Simulation summary

Formula, Space group, Case, Functional, Harmonic wavenumber for a supercell of 64 lattice sites with single-k-point sampling [cm^-1]
diamond cubic Si, "Fd3̄m, #227", "N at an interstitial site paired with a substitutional Bi impurity (Nᵢ–Bi_Si), charge 0, Cs symmetry, local vibrational mode: the 3rd highest of 3, mostly of atoms other than the defect's N", HSE06 at r2SCAN's lattice, 596